Simulation summary

We ran r2SCAN+rVV10 on a surface Al atom (bonded to 6 Al, and to C of the adsorbate; 0.6 Å above the adsorbate-free surface's top heavy atom) beside the adsorbed product of the step AlMe2(OiPr) → AlMe(OiPr)* + Me* on uncovered (111) face of aluminum (adsorbed at a surface density of 0.91 × 10¹⁴ per cm²) (remark: the product may have lower forms) and found that its shortest Al–Al bond is 2.84 Å, its maximum Al–Al bond length is 2.91 Å and its interatomic distance of the Al-C bond (substrate to adsorbate) is 2.01 Å.